First-principles data

When the Fe-Ag-Cu compound FeAg₆Cu₂ (Fmmm) is calculated with EAM (force field), the G_Hill is 38.41 GPa, the Young's modulus (Voigt–Reuss–Hill average) is 104.0 GPa, the maximum zone-centre vibrational frequency of the computational cell is 199.5 1/cm, the Poisson's ratio (Voigt–Reuss–Hill average) is 0.353, the vL (polycrystal) is 4.163 km/s and the transverse wave speed cT in a polycrystalline solid is 1.982 km/s.

We ran PET-OMat-S (machine-learned potential) on BaSrCa₂Zn₄Sn₄ (C2/m) and found that its G_Hill is 26.91 GPa, its Young's modulus (Voigt–Reuss–Hill average) is 65.08 GPa, its maximum zone-centre vibrational frequency of the computational cell is 190.9 1/cm, its mixing energy relative to BaCaZn₂Sn₂ and SrCaZn₂Sn₂ in the P3̄m1 structure is 4.086 meV atom⁻¹, its Poisson's ratio (Voigt–Reuss–Hill average) is 0.209 and its vL (polycrystal) is 3.739 km/s.

When the Mn-V-Cr-Ru compound Mn₂V₂Cr₃Ru (Pmmm) is calculated with SevenNet-l3i5 (machine-learned potential), the G_Hill is 59.80 GPa, the Young's modulus (Voigt–Reuss–Hill average) is 163.2 GPa, the maximum zone-centre vibrational frequency of the computational cell is 298.7 1/cm, the Poisson's ratio (Voigt–Reuss–Hill average) is 0.364, the vL (polycrystal) is 5.955 km/s and the transverse wave speed cT in a polycrystalline solid is 2.751 km/s.

We ran PET-OMat-S (machine-learned potential) on the Mg-Au-Ga compound MgAu₈Ga₂ (C2/m) and found that its G_Hill is 17.22 GPa, its Young's modulus (Voigt–Reuss–Hill average) is 48.89 GPa, its Poisson's ratio (Voigt–Reuss–Hill average) is 0.420, its vL (polycrystal) is 2.900 km/s, its transverse wave speed cT in a polycrystalline solid is 1.078 km/s and its Debye temperature from elastic constants is 139.7 K.

When MgCuAs (magnesium copper arsenide) (P6₃mc) is calculated with PET-OMat-S (machine-learned potential), the G_Hill is 21.65 GPa, the Young's modulus (Voigt–Reuss–Hill average) is 59.84 GPa, the C11 is 121.8 GPa, the C12 is 103.3 GPa, the C13 is 46.63 GPa and the C33 is 130.1 GPa.

When ordered Si₂Se₀.₅S₀.₅ (P1̄) is calculated with rev-vdW-DF2 (remark: doubtful: it relaxed to a cell whose proportions differ from the given one's by over 8%), the G_Hill is 27.01 GPa, the Young's modulus (Voigt–Reuss–Hill average) is 65.65 GPa, the maximum zone-centre vibrational frequency of the computational cell is 528.8 1/cm, the mixing energy relative to Si₂Se and Si₂S in the Cmcm structure is -1.699 meV atom⁻¹ and the Poisson's ratio (Voigt–Reuss–Hill average) is 0.215.

When BaPt2GeBi (P21/m) is calculated with PET-MAD-S 1.6 (machine-learned potential), the G_Hill is 23.65 GPa, the Young's modulus (Voigt–Reuss–Hill average) is 64.49 GPa, the Poisson's ratio (Voigt–Reuss–Hill average) is 0.364, the vL (polycrystal) is 3.109 km/s, the transverse wave speed cT in a polycrystalline solid is 1.439 km/s and the Debye temperature from elastic constants is 168.4 K.

We ran MACE-MPA-0 (machine-learned potential) on Cs₂RbMnO₄ (cesium rubidium manganese oxide) (Imm2) and found that its G_Hill is 9.09 GPa, its Young's modulus (Voigt–Reuss–Hill average) is 23.69 GPa, its Poisson's ratio (Voigt–Reuss–Hill average) is 0.303, its vL (polycrystal) is 2.801 km/s, its transverse wave speed cT in a polycrystalline solid is 1.490 km/s and its Debye temperature from elastic constants is 172.2 K.

We ran GGA-PBEsol on CdInSbSe (R3m) and found that its G_Hill is 17.85 GPa, its Young's modulus (Voigt–Reuss–Hill average) is 47.34 GPa, its C11 is 73.81 GPa, its C12 is 33.23 GPa, its C13 is 28.81 GPa and its C33 is 78.47 GPa.

We ran PET-OMAD-S (machine-learned potential) on Ti₅S₄ (titanium sulfide) (I4/m) and found that its G_Hill is 60.29 GPa, its Young's modulus (Voigt–Reuss–Hill average) is 150.6 GPa, its C11 is 165.4 GPa, its C12 is 85.20 GPa, its C13 is 50.77 GPa and its C33 is 196.2 GPa.

When MgCd₂Hf₃N₆ (magnesium cadmium hafnium nitride) (P31m) is calculated with SevenNet-l3i5 (machine-learned potential), the G_Hill is 51.22 GPa, the Young's modulus (Voigt–Reuss–Hill average) is 139.4 GPa, the maximum zone-centre vibrational frequency of the computational cell is 633.9 1/cm, the mixing energy relative to MgHfN₂ and CdHfN₂ in the P3m1 structure is 6.487 meV atom⁻¹, the Poisson's ratio (Voigt–Reuss–Hill average) is 0.361 and the vL (polycrystal) is 5.118 km/s.

We ran MACE-MPA-0 (machine-learned potential) on Sc2TaNbO8 (P2) and found that its G_Hill is 65.41 GPa, its Young's modulus (Voigt–Reuss–Hill average) is 173.0 GPa, its Poisson's ratio (Voigt–Reuss–Hill average) is 0.322, its vL (polycrystal) is 6.638 km/s, its transverse wave speed cT in a polycrystalline solid is 3.399 km/s and its Debye temperature from elastic constants is 494.9 K.

When Hg3S2Se (Cmc21) is calculated with Stillinger-Weber (force field), the G_Hill is 22.27 GPa, the Young's modulus (Voigt–Reuss–Hill average) is 59.71 GPa, the Poisson's ratio (Voigt–Reuss–Hill average) is 0.340, the vL (polycrystal) is 3.412 km/s, the transverse wave speed cT in a polycrystalline solid is 1.679 km/s and the Debye temperature from elastic constants is 189.2 K.

We ran PET-OMAD-S (machine-learned potential) on K₂NaH₃Cl₆ (C2/m) and found that its G_Hill is 3.11 GPa, its Young's modulus (Voigt–Reuss–Hill average) is 8.65 GPa, its maximum zone-centre vibrational frequency of the computational cell is 1137 1/cm, its mixing energy relative to KHCl₂ and NaHCl₂ in the R3̄m structure is 1.589 meV atom⁻¹, its Poisson's ratio (Voigt–Reuss–Hill average) is 0.392 and its vL (polycrystal) is 3.319 km/s.

When the Sc-Fe-Co compound Sc₄FeCo₃ (I4/mmm) is calculated with PET-OMat-S (machine-learned potential), the G_Hill is 51.57 GPa, the Young's modulus (Voigt–Reuss–Hill average) is 134.1 GPa, the C11 is 177.5 GPa, the C12 is 86.20 GPa, the C13 is 70.05 GPa and the C33 is 196.2 GPa.

When SbNO (Cc) is calculated with MACE-MPA-0 (machine-learned potential), the G_Hill is 10.84 GPa, the Young's modulus (Voigt–Reuss–Hill average) is 29.02 GPa, the Poisson's ratio (Voigt–Reuss–Hill average) is 0.339, the vL (polycrystal) is 3.487 km/s, the transverse wave speed cT in a polycrystalline solid is 1.722 km/s and the Debye temperature from elastic constants is 202.4 K.

When ordered Ta₀.₂Nb₀.₈ (I4/m) is calculated with PET-MAD-S 1.6 (machine-learned potential), the G_Hill is 17.71 GPa, the Young's modulus (Voigt–Reuss–Hill average) is 50.44 GPa, the C11 is 135.4 GPa, the C12 is 100.8 GPa, the C13 is 96.06 GPa and the C33 is 140.9 GPa.

We ran PET-OMAD-S (machine-learned potential) on Ti₄Ru₅Si (titanium ruthenium silicide) (P4/mmm) and found that its G_Hill is 114.8 GPa, its Young's modulus (Voigt–Reuss–Hill average) is 293.4 GPa, its C11 is 417.4 GPa, its C12 is 118.6 GPa, its C13 is 121.6 GPa and its C33 is 420.1 GPa.

We ran PET-OMAD-S (machine-learned potential) on YTlSeTe (P6̄m2) and found that its G_Hill is 20.18 GPa, its Young's modulus (Voigt–Reuss–Hill average) is 51.42 GPa, its C11 is 60.51 GPa, its C12 is 23.71 GPa, its C13 is 26.86 GPa and its C33 is 66.31 GPa.

We ran PET-OMat-S (machine-learned potential) on the Fe-Ga-Al compound Fe₇GaAl₄ (P3̄m1) and found that its G_Hill is 58.75 GPa, its Young's modulus (Voigt–Reuss–Hill average) is 151.4 GPa, its C11 is 242.4 GPa, its C12 is 69.22 GPa, its C13 is 44.73 GPa and its C33 is 271.6 GPa.

We ran PET-MAD-S 1.6 (machine-learned potential) on ScSeS (C2/m) and found that its G_Hill is 27.22 GPa, its Young's modulus (Voigt–Reuss–Hill average) is 68.02 GPa, its Poisson's ratio (Voigt–Reuss–Hill average) is 0.249, its vL (polycrystal) is 4.620 km/s, its transverse wave speed cT in a polycrystalline solid is 2.669 km/s and its Debye temperature from elastic constants is 312.0 K.

We ran PET-OMat-S (machine-learned potential) on the W-Ir-Co compound W₂Ir₃Co₃ (P6̄m2) and found that its G_Hill is 161.9 GPa, its Young's modulus (Voigt–Reuss–Hill average) is 410.9 GPa, its C11 is 533.2 GPa, its C12 is 182.7 GPa, its C13 is 173.2 GPa and its C33 is 548.7 GPa.

We ran MACE-MPA-0 (machine-learned potential) on KGaS2 (Pna21) and found that its G_Hill is 15.22 GPa, its Young's modulus (Voigt–Reuss–Hill average) is 38.89 GPa, its maximum zone-centre vibrational frequency of the computational cell is 371.1 1/cm, its Poisson's ratio (Voigt–Reuss–Hill average) is 0.277, its vL (polycrystal) is 4.255 km/s and its transverse wave speed cT in a polycrystalline solid is 2.362 km/s.

We ran MACE-MPA-0 (machine-learned potential) on the Ta-Ti-Nb-Pt compound Ta₂TiNb₃Pt₂ (C2) and found that its G_Hill is 87.45 GPa, its Young's modulus (Voigt–Reuss–Hill average) is 232.6 GPa, its maximum zone-centre vibrational frequency of the computational cell is 207.7 1/cm, its mixing energy relative to Ta₃Nb₃Pt₂ and Ti₃Nb₃Pt₂ in the R32 structure is -1.340 meV atom⁻¹, its Poisson's ratio (Voigt–Reuss–Hill average) is 0.330 and its vL (polycrystal) is 5.136 km/s.

When WO3 (Pm-3m) is calculated with GGA-PBEsol, the G_Hill is 130.2 GPa, the Young's modulus (Voigt–Reuss–Hill average) is 332.2 GPa, the C11 is 647.8 GPa, the C12 is 45.60 GPa, the C44 is 68.40 GPa and the Poisson's ratio (Voigt–Reuss–Hill average) is 0.275.

When ZnSnPSb (Cc) is calculated with PET-MAD-S 1.6 (machine-learned potential), the G_Hill is 31.08 GPa, the Young's modulus (Voigt–Reuss–Hill average) is 78.47 GPa, the Poisson's ratio (Voigt–Reuss–Hill average) is 0.263, the vL (polycrystal) is 4.290 km/s, the transverse wave speed cT in a polycrystalline solid is 2.434 km/s and the Debye temperature from elastic constants is 269.7 K.

When Be₂Zn₄TeSe₅ (Cm) is calculated with PET-OMAD-S+D3(BJ) (machine-learned potential), the G_Hill is 30.83 GPa, the Young's modulus (Voigt–Reuss–Hill average) is 80.42 GPa, the maximum zone-centre vibrational frequency of the computational cell is 513.0 1/cm, the mixing energy relative to BeZn₂Te₃ and BeZn₂Se₃ in the P3m1 structure is 29.08 meV atom⁻¹, the Poisson's ratio (Voigt–Reuss–Hill average) is 0.304 and the vL (polycrystal) is 4.526 km/s.

We ran MACE-MPA-0 (machine-learned potential) on MgSc₂O (magnesium scandium oxide) (R3m) and found that its G_Hill is 34.37 GPa, its Young's modulus (Voigt–Reuss–Hill average) is 90.36 GPa, its C11 is 167.4 GPa, its C12 is 73.61 GPa, its C13 is 32.80 GPa and its C33 is 132.2 GPa.

We ran PET-MAD-S 1.6 (machine-learned potential) on HfZr₇C₄N (R3m) and found that its G_Hill is 96.49 GPa, its Young's modulus (Voigt–Reuss–Hill average) is 233.7 GPa, its maximum zone-centre vibrational frequency of the computational cell is 607.5 1/cm, its mixing energy relative to Hf₈C₄N and Zr₈C₄N in the R3̄m structure is -2.407 meV atom⁻¹, its Poisson's ratio (Voigt–Reuss–Hill average) is 0.211 and its vL (polycrystal) is 6.111 km/s.

We ran SevenNet-0 (machine-learned potential) on Cu₄Hg₂SnPbSe₈ (Imm2) and found that its G_Hill is 10.32 GPa, its Young's modulus (Voigt–Reuss–Hill average) is 28.88 GPa, its maximum zone-centre vibrational frequency of the computational cell is 188.5 1/cm, its mixing energy relative to Cu₂HgSnSe₄ and Cu₂HgPbSe₄ in the Amm2 structure is -4.310 meV atom⁻¹, its Poisson's ratio (Voigt–Reuss–Hill average) is 0.399 and its vL (polycrystal) is 3.097 km/s.

When Ta4ReWMn2 (Pmm2) is calculated with MACE-MPA-0 (machine-learned potential), the G_Hill is 126.7 GPa, the Young's modulus (Voigt–Reuss–Hill average) is 333.4 GPa, the maximum zone-centre vibrational frequency of the computational cell is 269.1 1/cm, the mixing energy relative to Ta₂WMn and Ta₂ReMn in the Pmma structure is -7.156 meV atom⁻¹, the Poisson's ratio (Voigt–Reuss–Hill average) is 0.316 and the vL (polycrystal) is 5.439 km/s.

When the Rh-Au-Sn compound RhAuSn₂ (P3̄m1) is calculated with PET-OMAD-S (machine-learned potential), the G_Hill is 35.54 GPa, the Young's modulus (Voigt–Reuss–Hill average) is 96.38 GPa, the C11 is 138.0 GPa, the C12 is 97.43 GPa, the C13 is 80.60 GPa and the C33 is 221.6 GPa.